Within PBE0, a pair made of Al at the Zr position and Cl at the O position in baddeleyite (ZrO₂) (remark: the host may rearrange around Al_Zr–Cl_O(+4); the host may rearrange around Al_Zr(+1); the host may rearrange around Cl_O(+3)) is found to have a binding energy E_b (energy released on pairing) for (Al_{Zr}–Cl_{O})⁺⁴ from Al_{Zr}⁺¹ + Cl_{O}⁺³ of 2.05 eV.

Within hybrid DFT (HSE06), a pair made of Hf at the In position and a Zn vacancy defect in InGaZnO₄ (P2/m) (ordered alloy) (remark: the host may rearrange around Hf_In–v_Zn(+1); the host may rearrange around v_Zn(0)) is found to have a binding energy E_b (energy released on pairing) for (Hf_{In}–Vac_{Zn})⁺¹ from Hf_{In}⁺¹ + Vac_{Zn}⁰ of 0.32 eV.

A pair made of In at the Ga position and Sn at the Ga position in monoclinic Ga₂O₃ was studied in PBE0, where its binding energy E_b (energy released on pairing) for (In_{Ga}–Sn_{Ga})⁺¹ from In_{Ga}⁰ + Sn_{Ga}⁺¹ equals -0.01 eV.

Within hybrid DFT (HSE06), a pair made of Cl at the S position and a S vacancy defect in molybdenite (MoS₂) (P6₃/mmc) is found to have a binding energy E_b (energy released on pairing) for (Cl_{S}–Vac_{S})⁰ from Cl_{S}⁺¹ + Vac_{S}⁻¹ of 0.56 eV and a binding energy E_b (energy released on pairing) for (Cl_{S}–Vac_{S})⁻¹ from Cl_{S}⁰ + Vac_{S}⁻¹ of 0.56 eV.